three-step thermal ALD of Ru on the Ru(0001) surface with sequential Ru(CH₂CHCHCH₂)(CO)₃, O₂ and CH₃OH exposures, doses: 10 Pa for 2 s then 100 Pa for 10 s then 100 Pa for 10 s, with 5 s purges | a mean-field microkinetic model on RPBE//rev-vdW-DF2 (worse than guessing on published processes) (remark: this model missed its lab check; the precursor already loosens a ligand as it lands; the model has no sink for the precursor's carbon, so any that stays limits growth; self-limited growth) | net Ru deposition per ALD cycle at 200 °C 2.5 atoms/nm² | net Ru deposition per ALD cycle at 300 °C 4.5 atoms/nm² | net Ru deposition per ALD cycle at 400 °C 4.3 atoms/nm²